Computed values

formula; space group; functional; result
Mg5Ga2; Ibam; r2SCAN; nearest-neighbour Mg–Ga distance 2.76 Å
Ti4Nb3Pt2; P-3m1; r2SCAN; "nearest-neighbour Nb–Nb distance 2.72 Å; nearest-neighbour Ti–Nb distance 2.72 Å; nearest-neighbour Ti–Pt distance 2.72 Å"
Mg8Cu2Au; C2/m; r2SCAN; "nearest-neighbour Mg–Cu distance 2.65 Å; nearest-neighbour Mg–Au distance 2.76 Å"
Fe4Y3SrO12; #6; r2SCAN+U; "nearest-neighbour Fe–O distance 1.95 Å; nearest-neighbour Y–O distance 2.26 Å; nearest-neighbour Sr–O distance 2.42 Å"
Fr2LiIr(CN)6; Fm-3m; r2SCAN; "nearest-neighbour C–N distance 1.16 Å; nearest-neighbour Ir–C distance 2.01 Å; nearest-neighbour Li–N distance 2.20 Å; nearest-neighbour Fr–N distance 3.83 Å"
Sr6P3F; #36; r2SCAN+rVV10; "nearest-neighbour Sr–F distance 2.46 Å; nearest-neighbour Sr–P distance 3.02 Å"
In3Ag8Sr; #160; r2SCAN; "nearest-neighbour Ag–Ag distance 2.77 Å; nearest-neighbour Ag–In distance 3.16 Å; nearest-neighbour Sr–Ag distance 3.26 Å"
Y2LiKO4; #63; r2SCAN; "nearest-neighbour Li–O distance 1.90 Å; nearest-neighbour Y–O distance 2.25 Å; nearest-neighbour K–O distance 2.81 Å"
InZn6Au12; #148; r2SCAN; "nearest-neighbour Au–Zn distance 2.66 Å; nearest-neighbour Au–In distance 2.96 Å"
Mg2RhIn5; Cmcm; r2SCAN; "nearest-neighbour Mg–Rh distance 2.71 Å; nearest-neighbour Rh–In distance 2.75 Å; nearest-neighbour In–In distance 3.06 Å"
Sr2Ca3Mg; Cmmm; r2SCAN; "nearest-neighbour Ca–Mg distance 3.54 Å; nearest-neighbour Sr–Ca distance 3.72 Å"
NiMgGe2; #63; r2SCAN; "nearest-neighbour Ni–Ge distance 2.46 Å; nearest-neighbour Mg–Ni distance 2.62 Å"